DFT results

Task: estimate the r²SCAN+rVV10 result for one HF molecule on free-standing graphene with a four-atom hole (one C and its three neighbours) (translocation transition state).
Answer: harmonic wavenumber of the guest with the sheet held still (highest mode) 3114 cm-1, harmonic wavenumber of the guest with the sheet held still (2nd highest mode) 931 cm-1, harmonic wavenumber of the guest with the sheet held still (3rd highest mode) 442 cm-1, harmonic wavenumber of the guest with the sheet held still (4th highest mode) 368 cm-1, harmonic wavenumber of the guest with the sheet held still (5th highest mode) 333 cm-1 and imaginary wavenumber along the path with the sheet held still 232 cm-1

Q: What does r²SCAN+rVV10 give for one Br atom on freestanding h-BN monolayer with a V_B defect having its 3 rim sites occupied by substitutional O (translocation transition state) (remark: bonds of the sheet break open; within the noise)?
A: The harmonic wavenumber of the guest with the sheet held still (3rd highest mode, negative if imaginary) is -15 cm-1.

Task: estimate the r²SCAN+rVV10 result for one O atom on unsupported pristine monolayer WSe2 in the 1H phase (translocation transition state) (remark: the highest hop lies on one face, not in the crossing).
Answer: harmonic wavenumber of the guest with the sheet held still (highest mode) 678 cm-1, harmonic wavenumber of the guest with the sheet held still (2nd highest mode) 100 cm-1 and harmonic wavenumber of the guest with the sheet held still (3rd highest mode, negative if imaginary) -199 cm-1

Task: estimate the r²SCAN+rVV10 result for one Se atom on unsupported pristine monolayer WS2 in the 1H phase (position: landing site) (remark: within the noise).
Answer: harmonic wavenumber of the guest with the sheet held still (2nd highest mode) 65 cm-1 and harmonic wavenumber of the guest with the sheet held still (3rd highest mode) 62 cm-1

Task: estimate the r²SCAN+rVV10 result for one Br atom on free-standing graphene with a 21.8° tilt boundary of pentagons and heptagons (translocation transition state) (remark: bonds of the sheet break open; within the noise).
Answer: harmonic wavenumber of the guest with the sheet held still (3rd highest mode, negative if imaginary) -73 cm-1

Task: estimate the r²SCAN+rVV10 result for one F atom on free-standing graphene with a divacancy whose 4 rim atoms are replaced by N (at the transition state for passing through).
Answer: harmonic wavenumber of the guest with the sheet held still (highest mode) 758 cm-1, harmonic wavenumber of the guest with the sheet held still (2nd highest mode) 430 cm-1 and harmonic wavenumber of the guest with the sheet held still (3rd highest mode, negative if imaginary) -161 cm-1